Computed values

[r²SCAN+rVV10] a-Al0.78Ta0.15La0.07O1.65 (remark: a learned potential made the glass): density = 4.572 g/cm³, Young's modulus = 138.862 GPa, mean coordination of the cations = 5.018, mean bond length = 1.920 Å, formation energy = -3.237 eV/atom
[r²SCAN+rVV10] amorphous B60Si40 oxide (remark: a learned potential made the glass): density = 2.012 g/cm³, Young's modulus = 32.492 GPa, mean coordination of the cations = 3.391, mean bond length = 1.485 Å, formation energy = -2.709 eV/atom